Computed values

r2SCAN+rVV10 run on W2OF8 in C2/m, +1.2% biaxial strain in the (001) plane finished: b-axis length = 8.793 Å, c = 6.505 Å, ρ = 5.230 g/cm³, mean distance to the closest neighbouring atom = 1.881 Å, shortest F nearest-neighbour distance = 1.833 Å, longest center-to-vertex distance in the F coordination polyhedron = 2.087 Å